formula & case & theory & WF [eV] \\
\hline
HfZrTaSe6 & neutral Se vacancy (next to 2 Ta and 1 Zr) in a sheet, 27-atom cell & GGA-PBE & 4.86 \\
iridium (Ir) & (001)-cut slab, ~10 Å thick, outermost Ir replaced by Ru & GGA-PBEsol & 5.17 \\